{"formula": "GaN (gallium nitride)", "case": "Ni_i defect, defect charge +2, spin moment 2 μB, concentration 1·10²⁰ cm⁻³, neglecting scattering by free electrons and holes", "xc": "HSE06 (partly with r2SCAN force constants) + T-matrix and Boltzmann transport", "remark": "the same calculation in r2SCAN missed its lab check on dopants that give free carriers; the defect's scattering is probably a little low; leaves out scattering by the defect's spin or reorientation", "mean phonon-defect scattering rate from the force-constant change alone (1 THz) [ns⁻¹]": 0.026, "mean phonon-defect scattering rate from the force-constant change alone (1.5 THz) [ns⁻¹]": 0.16, "mean phonon-defect scattering rate from the force-constant change alone (2 THz) [ns⁻¹]": 0.66, "mean phonon-defect scattering rate from the force-constant change alone (3 THz) [ns⁻¹]": 8.3, "mean phonon-defect scattering rate from the force-constant change alone (4 THz) [ns⁻¹]": 110, "mean phonon-defect scattering rate from the force-constant change alone (6 THz) [ns⁻¹]": 100}
{"formula": "clean (110)-oriented NiAl surface", "case": "surface Al atom (bonded to 6 Ni and 2 Al, and to N of the adsorbate; 0.3 Å above the adsorbate-free surface's top heavy atom) beside intact adsorbed HNEt2, surface coverage 1.08 nm⁻²", "xc": "r2SCAN ΔSCF on r2SCAN+rVV10 geometries", "remark": "its lab check passed, but had no case like this", "core-level Al 2p3/2 binding-energy shift (relative to the substrate's own line) [eV]": 0.30, "initial-state part of the Al 2p3/2 shift (relative to the substrate's own line) [eV]": 0.43, "final-state (screening) part of the Al 2p3/2 shift (relative to the substrate's own line) [eV]": -0.13}
{"formula": "parallel bilayer of boron phosphide on WS2 with its upper layer shifted 5/6 of the cell's long diagonal from AbA Ab stacking", "case": "sites lettered from the bottom, anions in capitals, strained to a common lattice, AbA Bc is at 1/3", "xc": "r2SCAN+rVV10", "remark": "not checked against measurements", "energy relative to AbA Bc stacking [meV per unit cell]": 37.90, "interlayer spacing between the facing atomic planes [Å]": 3.661, "electrostatic potential step (vacuum above minus below) [mV]": 92.3}
{"formula": "wurtzite AlN with Dy on 33.3% of the cation sites", "case": "stress-free, one quasi-random Al32Dy16N48 cell, lowest unconstrained path found for polarization reversal in 48 formula units", "xc": "HSE06 on r2SCAN+rVV10 geometries", "remark": "not checked against measurements", "switching barrier [meV per formula unit]": 21.9}
{"formula": "amorphous In-Ga oxide (In:Ga = 3:1)", "case": "O atom (bonded to 3 In and 1 Ga at 1.90 to 2.30 Å), defect-free, quenched sample 2", "xc": "LAK on r2SCAN geometries", "remark": "such values missed their lab check; a learned potential made the glass; the sign means little, as η is near 1", "quadrupole coupling C_Q of ¹⁷O [MHz]": -1.95}
{"formula": "the reaction 5 Ta((CH3)3CN)(N(CH3)2)3(g) + 29/2 Si2Cl6(g) → Ta5Si3(s) + 5 CH3C(CH2)CH3(g) + 10 CH3NCH2(g) + 26 SiCl2(g) + 10 HCN(g) + 35 HCl(g)", "xc": "CCSD(T) with measured sublimation enthalpies and rev-vdW-DF2's formation energy of the solid", "reaction enthalpy at 298 K [eV]": 95.25}
{"formula": "BaMg2Sn2", "sg": "P4/nmm", "case": "r2SCAN-relaxed structure", "xc": "HSE06 + Boltzmann transport with a constant mean free path", "remark": "not checked against measurements", "transverse orbital magnetoresistance Δρ/ρ (averaged over three axes, with field times mean free path at 100 T nm) [%]": 4.4, "transverse orbital magnetoresistance Δρ/ρ (averaged over three axes, with field times mean free path at 1000 T nm) [%]": 110, "longitudinal orbital magnetoresistance Δρ/ρ (averaged over three axes, with field times mean free path at 100 T nm) [%]": 1.1, "longitudinal orbital magnetoresistance Δρ/ρ (averaged over three axes, with field times mean free path at 1000 T nm) [%]": 8.3}
{"formula": "a-In–Ga–Zn–O with cation ratio In:Ga:Zn = 3:2:1", "case": "In atom (bonded to 5 O; 3.95 Å from the defect) at interstitial H (charge -1; as a hydroxyl; nearest metals Zn at 2.6 Å, Ga at 2.6 Å, In at 2.8 Å, Ga at 2.9 Å and Zn at 3.3 Å)", "xc": "HSE06 on r2SCAN geometries", "remark": "such values missed their lab check, which had only other elements; a learned potential made the glass; metals trap two of the electrons, and in HSE06 such forms are almost never as stable as charge +1; includes a lasting rearrangement of the glass", "quadrupole coupling C_Q of ¹¹⁵In [MHz]": 229}
{"formula": "parallel bilayer of InSe in AbbA AbbA stacking", "case": "stacking order: bottom → top, anions: uppercase", "xc": "r2SCAN+rVV10", "remark": "not checked against measurements", "energy relative to AbbA BccB stacking [meV per unit cell]": 85.71, "interlayer spacing between the facing atomic planes [Å]": 3.884}
{"formula": "AlF3 bulk phase", "sg": "R-3c", "case": "etch reaction AlF3(s) + 2 H2(g) → AlH2F(g) + 2 HF(g)", "xc": "ωB97M-V//r2SCAN+rVV10", "remark": "only r2SCAN+rVV10 has a lab check's verdict", "overall reaction energy per atom removed [eV]": 6.51}
{"formula": "Gd-substituted wurtzite AlN (8.33% cation-site substitution)", "case": "(0001) film biaxially strained by +1%, one Al44Gd4N48 SQS, P reversal in 48 f.u., lowest path found, path unconstrained", "xc": "HSE06 on r2SCAN+rVV10 geometries", "remark": "4f levels left out", "calculated band gap (at the transition state) [eV]": 4.43}
{"formula": "the gas-phase silylation Si(CH3)4 + Si2H6 → CH3Si(CH3)2SiH3 + SiH3CH3", "xc": "ωB97X-D3(BJ)", "reaction entropy at 298 K and 1 bar [J/(mol K)]": 18.2, "zero-point contribution to the reaction enthalpy [kJ/mol]": 1.0}
{"formula": "silicon (100)-(2×1) with a single hydrogen on each dimer atom", "case": "etch step H2O2(g) → H2O (near the surface, with no covalent bond to it) + O (on the site's own Si and its neighbour Si), with the surface's Si-Si (the named bond) parted (the first reaction of H2O2 near the Si-Si dimer bond of (*Si)2(*SiH)Si(OH)), in-plane supercell area: 1.18 nm2", "xc": "RPBE//r2SCAN+rVV10", "remark": "not checked against measurements", "adsorption energy before reaction (negative if bound) [eV]": 0.01, "reaction energy (from the separated reactants to the product) [eV]": -4.79}
{"formula": "the reaction SiClI* → SiI* + Cl* on Ni/Si-terminated NiSi(111)", "xc": "harmonic transition-state theory on optB88-vdW//rev-vdW-DF2", "remark": "the same calculation in rev-vdW-DF2 missed its lab check on barriers; no saddle, as the path falls straight to the products; further bonds break past the saddle", "log10 of the backward rate constant in s⁻¹ (300 °C, per site at unit coverages)": 3.8}
{"formula": "RP-structured Sr2SnO4", "case": "P42/ncm phase, no external stress", "xc": "r2SCAN+rVV10", "remark": "not checked against measurements", "effective coordination number of Sn": 6, "largest displacement of Sn from its ideal site [Å]": 0.00, "largest displacement of O from its ideal site [Å]": 0.31}
{"formula": "B-substituted wurtzite GaN (16.7% cation-site substitution)", "case": "(0001) film, εxx = εyy = +3%, single SQS cell (Ga40B8N48), single ferroelectric domain", "xc": "PBEsol", "remark": "not checked against measurements", "elastic constant C11 [GPa]": 310, "elastic constant C12 [GPa]": 87, "elastic constant C13 [GPa]": 89, "elastic constant C33 [GPa]": 370, "elastic constant C44 [GPa]": 105}
{"formula": "the aqueous oxidation of the Ge-H bond of Ge(GeH3)3-H (a cluster model of germanium) by HO2⁻", "case": "3 further explicit waters, etchant at 1 mol/L, one-step oxidation", "xc": "LC-ωPBE-D3(BJ)/SMD//B3LYP-D4", "remark": "this method missed its lab check", "Gibbs energy of the reactant complex relative to the separated reactants (25 °C) [kJ/mol]": 13.6, "Gibbs energy of the transition state relative to the separated reactants (Ge-O forms, H-O forms, Ge-H breaks and O-O breaks, 25 °C) [kJ/mol]": 151.0, "Gibbs energy of the product complex relative to the separated reactants (25 °C) [kJ/mol]": -332.4}
{"formula": "a-In–Ga–Zn–O with cation ratio In:Ga:Zn = 1:1:2", "case": "O atom (bonded to 2 Ga and 2 Zn at 1.84 to 2.27 Å), sample 3, generated by quenching, no defect introduced", "xc": "r2SCAN", "remark": "such values missed their lab check; a learned potential made the glass", "quadrupole coupling C_Q of ¹⁷O [MHz]": 5.62, "field-gradient asymmetry η": 0.28}
{"formula": "gas-phase reaction [V(NMe2)4]2 → 2 V(NMe2)4", "xc": "PBE0-D3(BJ)", "remark": "not checked against measurements; a ground state's spin is unsure; the dimer is a loose pair", "dissociation enthalpy at 298 K [kJ/mol]": 19.5, "reaction entropy at 298 K and 1 bar [J/(mol K)]": 172}
{"formula": "O-vacancy defect with 2 added H near the interface of amorphous SiO2 on amorphous InGaZnO4, model 2", "case": "1.8 Å into the a-SiO2 from interface 2", "xc": "r2SCAN", "remark": "one site in one model; the passivant doesn't stay bonded at the defect; binding against interstitial H probably comes from the glass's unlike sites, not an attraction; its depth differs with its charge; not checked against measurements", "binding energy (positive if bound) relative to 2 separate atoms of interstitial H 5.0 Å into the amorphous SiO2 (Fermi level at mid-gap of amorphous InGaZnO4) [eV]": 0.46}
{"formula": "the gas-phase oxidative addition Rh(acac) + H2O → RhH(acac)(OH)", "case": "acac: acetylacetonate", "xc": "ωB97X-D3(BJ)", "Hirshfeld charge on the Rh in the product [e]": 0.49}
{"formula": "bromellite (beryllium oxide)", "case": "H_i-F_O associate, energetically preferred configuration in each charge state", "xc": "r2SCAN", "remark": "not checked against measurements", "transition level above valence band (0/-2) [eV]": 7.78, "pressure coefficient of the transition level's height above the valence band (0/-2) [meV/GPa]": 23, "pressure coefficient of the transition level's depth below the conduction band (0/-2) [meV/GPa]": 26}
{"formula": "isolated neutral He–Os atom pair", "case": "lowest potential curve found, separated-atom asymptote set to zero", "xc": "scalar-relativistic r2SCAN", "remark": "not checked against measurements; lacks spin-orbit coupling, which matters here", "interaction energy (2 Å apart) [eV]": 0.538, "interaction energy (2.2 Å apart) [eV]": 0.311, "interaction energy (2.4 Å apart) [eV]": 0.182, "interaction energy (2.6 Å apart) [eV]": 0.106, "interaction energy (2.8 Å apart) [eV]": 0.061, "interaction energy (3 Å apart) [eV]": 0.035}
{"formula": "F on O's site in amorphous InGaZnO4 of low density (5.53 g/cm³)", "case": "at an O site originally bonded to Zn at 1.84 Å, Zn at 1.87 Å, In at 2.11 Å, Fermi level at the conduction band minimum, against ½F2 and ½O2", "xc": "r2SCAN", "remark": "a learned potential made the glass; not checked against measurements; one site in one model; may include the glass's own relaxation; the ion has left its site, so it's more like an interstitial near a neutral vacancy", "formation energy (charge -1) [eV]": 0.29}
{"formula": "the reaction CH3CHCHC(CH3)O* → CH3CCHC(CH3)O* + H* on Al-terminated θ-CuAl2(001)", "xc": "RPBE//rev-vdW-DF2", "remark": "not checked against measurements", "reaction energy (each species adsorbed separately) [eV]": 0.28}
{"formula": "gas-phase dissociation CF3C≡CF → CF3 + C2F", "case": "parent molecule: tetrafluoropropyne", "xc": "CCSD(T)//ωB97X-D3(BJ)", "remark": "not checked against measurements", "bond dissociation energy at 0 K [eV]": 5.41}
{"formula": "Sc-substituted wurtzite GaN (41.7% cation-site substitution)", "case": "(0001) film, εxx = εyy = +2%, single SQS cell (Ga28Sc20N48)", "xc": "r2SCAN+rVV10", "remark": "not checked against measurements", "lattice constant a [Å]": 3.400, "lattice constant c [Å]": 5.036}
{"formula": "one molecule of N2 on a freestanding graphene monolayer missing two fused six-membered rings (10 atoms), with one hydrogen atom on each of the 8 pore-edge atoms", "xc": "transition-state theory on rev-vdW-DF2 on r2SCAN+rVV10 geometries", "remark": "not checked against measurements; rough, by a factor of ten or more; no tunnelling", "log10 of the rate of crossing the barrier through the sheet in s⁻¹ (per opening, from the gas at 1 bar, 25 °C)": 2.3, "log10 of the rate of crossing the barrier through the sheet in s⁻¹ (per opening, from the gas at 1 bar, 400 °C)": 4.7}
{"formula": "fluorinated monoclinic HfO2(-111), with 18.3 F per nm²", "case": "etch step *HfF5 + *O + HF(g) + HF(g) → *HfF5-F + *O-H + HF(g) (HF splitting its H-F bond over HfF5 and O, with a second HF as the proton's relay), 1.31 nm² cell", "xc": "rev-vdW-DF2//r2SCAN+rVV10", "remark": "not checked against measurements; the surface is metastable, as it has a lower form", "co-adsorption energy of both molecules before reaction (negative if bound) [eV]": -1.22}
{"formula": "bare Ru(0001)", "case": "band of the antisymmetric deformation of CH3 bonded to C (2 modes per cell) at the reacting site before the step Et* + H* → C2H6 (earlier: C2H6 dissociates at a bond to H), 1.0 nm² cell", "xc": "rev-vdW-DF2", "remark": "such values missed their lab check in r2SCAN+rVV10", "harmonic wavenumber (intensity-weighted mean) [cm-1]": 1425}
{"formula": "hydrogen-terminated Ge(001)-2×1 surface", "case": "reaction PH3(g) + H* → PH2* + H2(g) (exchange with a surface group; the two bonds swap partners) at a surface Sn atom next to Ge, 2.56 nm² simulation cell", "xc": "transition-state theory on rev-vdW-DF2//r2SCAN+rVV10", "remark": "not checked against measurements", "log10 of the rate of crossing the barrier in s⁻¹ (from the gas at 1 Torr, per free site, 300 °C)": -8.8, "log10 of the rate of crossing the barrier in s⁻¹ (from the gas at 1 Torr, per free site, 400 °C)": -7.0, "log10 of the rate of crossing the barrier in s⁻¹ (from the gas at 1 Torr, per free site, 500 °C)": -5.6}
{"formula": "a-SiO2 surface at a coverage of 4.1 OH/nm²", "case": "band of the antisymmetric C-H stretch of CH3 bonded to N (the 3rd highest in wavenumber of 3 such; 2 modes per cell) at the reacting site after the step O-H* + O-Hf(C5H5)(NMe2)2* → (O)2Hf(C5H5)(NMe2)* + HNMe2 (earlier: HfCp(NMe2)3 binds at O-H and loses NMe2 as HNMe2), slab model with a cell area of 1.5 nm²", "xc": "PBEsol", "remark": "not checked against measurements; one small patch, and a learned potential made the glass; the product may have lower forms; rough, from few k-points", "infrared intensity (per cell, summed over both in-plane directions) [km/mol]": 98}